| compound | system | method | remark | lower-bound estimate of the decadic logarithm of the uptake-rate ratio of TiN(100) to SiO2 at 250 °C | lower-bound estimate of the decadic logarithm of the uptake-rate ratio of TiN(100) to SiO2 at 350 °C | upper end of the estimated range of log10 of the TiN(100)-to-SiO2 uptake rate ratio at 250 °C | upper end of the estimated range of log10 of the TiN(100)-to-SiO2 uptake rate ratio at 350 °C |
|---|---|---|---|---|---|---|---|
| bare TiN(100) versus amorphous SiO2 with 4.1 OH per nm² | initial uptake of tricarbonyl(trimethylenemethane)ruthenium after the inhibitor butanal (100 Pa; a layer with a one-molecule gap in each cell wherever it stays), P_prec = 10 Pa | transition-state theory on rev-vdW-DF2//r²SCAN+rVV10 (no better than guessing on published processes) | this method missed its lab check on sticking probabilities; first steps on ideal surfaces, not a film's selectivity; one patch of a glass that a learned potential made; the limits are for a further step that takes 1 s or no time; the reference surface relaxed to a lower form; the slab has a lower form; this approach missed its lab check on selectivity; uptake on TiN(100) is rough | -19.0 | -16.1 | -16.7 | -12.1 |